Crystal, Case, Theory, Remark, Log10 of the uptake rate on Mo(110) over that on SiO2 (250 °C)
clean (110) surface of molybdenum in comparison with amorphous SiO2 bearing 4.1 OH per square nanometer, "initial uptake of MoCl5 after the inhibitor butanoic acid (100 Pa; a layer with a one-molecule gap in each cell wherever it stays), p_precursor = 10 Pa", transition-state theory on rev-vdW-DF2//r2SCAN+rVV10 (no better than guessing on published processes), "this method missed its lab check on sticking probabilities; first steps on ideal surfaces, not a film's selectivity; one patch of a glass that a learned potential made; the slab has a lower form; this approach missed its lab check on selectivity; uptake on SiO2 is rough", 4.4